Crystal, Symmetry, Method, Remark, Result
Y4Ge3, I-43d, DFT-r2SCAN, -, main component Vzz of the EFG tensor at Y -1.07 ×10²¹ V/m²; Y-site field-gradient asymmetry parameter 0.00; main component Vzz of the EFG tensor at Ge 6.53 ×10²¹ V/m²; Ge-site field-gradient asymmetry parameter 0.00; magnitude of CQ(Ge) 31.0 MHz; maximum germanium nuclear quadrupole resonance (NQR) frequency 5.16 MHz
Sc3Zr2Al, No. 65, DFT-r2SCAN, -, mean atoms-in-molecules (AIM) basin volume for Sc 15.1 Å³; mean atoms-in-molecules (AIM) basin volume for Zr 28.3 Å³; mean atoms-in-molecules (AIM) basin volume for Al 32.3 Å³
BaCa2(CO3)2F2, No. 63, DFT-r2SCAN, -, conduction-band density-of-states effective mass 2.1 m_0; conduction band effective density of states Nc at 300 K 7.7e+19 cm⁻³; splitting between the lowest and second-lowest conduction bands 0.33 eV; hole effective mass 4.4 m_0; mdh* 6.3 m_0; 300 K effective density of valence-band states NV 4e+20 cm⁻³
ScFeCo2C, P4/mmm, DFT-r2SCAN, -, average interband dielectric loss factor ε″ over the 800–2500 nm band 34
RbYSi2O6, No. 15, r²SCAN shifted to the HSE06 gap, -, "energy at which direct absorption first reaches 1 per micrometre 7.15 eV; calculated E_onset − Eg 0.33 eV; energy at which direct absorption first reaches 10 per micrometre 7.82 eV; linear absorption coefficient (direct transitions, 589 nm) 0.00 per μm; η_max of an ideal 0.5 μm thick solar cell (direct transitions only) 0.0 %"
CaRuAsF, P4/nmm, DFT-r2SCAN, -, number of electrons in occupied 4d states per Ru atom 7.5; mean energy of the filled ruthenium 4d states measured from the Fermi level -2.41 eV; number of electrons in occupied 4s states per As atom 1.6; mean energy of the filled arsenic 4s states measured from the Fermi level -11.68 eV; number of electrons in occupied 4p states per As atom 3.7; mean energy of the filled arsenic 4p states measured from the Fermi level -3.90 eV
Zr6FeGe2, No. 189, DFT-r2SCAN, "metallic, and in good metals electrons carry most of the heat", B/G ratio 2.07; P-wave velocity VP 5.15 km/s; transverse wave speed cT 2.79 km/s; average speed of sound 3.11 km/s; Debye temperature θD 342 K; minimum lattice thermal conductivity κ_min 0.81 W/(m K)
RbCaBiBr6, P312, r²SCAN+rVV10, -, ΔHf -1.6 eV atom⁻¹